At the r2SCAN level, a (110) film of Ti2NbSb (about 10 Å thick (on the ordered crystal's own axes), with P for the outermost Sb) shows a work function Φ of 4.03 eV.
At the r2SCAN level, a neutral Ga vacancy (7-fold site) in intermetallic BaCoGa4 (Pmma, #51) (24-atom host supercell) shows a D(E) averaged from about 0.4 eV below to about 0.4 eV above E_F of 0.524 states/eV per atom.
At the HSE06 level, a neutral C vacancy (site 2 of 4) in niobium titanium carbide (NbTi5C6) (P2/m, #10) (24-atom host supercell) shows a D(E) averaged from about 0.4 eV below to about 0.4 eV above E_F of 0.200 states/eV per atom.
According to optB88-vdW, a neutral Cu vacancy (4-fold site) in Sr2AgCu3Sb4 (P-4m2) (30-atom cell) has a D(E) averaged from about 0.4 eV below to about 0.4 eV above E_F of 0.361 states/eV per atom.
At the PBEsol level, gold indium telluride (AuInTe2) (I-42m, #121) shows a volume per atom of 33.0 A^3/atom.
At the r2SCAN+rVV10 level, Br1 Cd1 F2 Tl1 (P4mm, #99) shows a ΔH_f of -1.88 eV per atom.
At the PBEsol level, a (100)-oriented surface of intermetallic CoPt8 (I4/mmm, #139) (film thickness 16.5 Å) shows a net magnetization of 0.43 μ_B/atom.
At the rSCAN level, strontium lead aluminum oxide (SrPbAl2O6) (Fm-3m, #225) shows a D(E) averaged from about 0.4 eV below to about 0.4 eV above E_F of 0.572 states/eV per atom.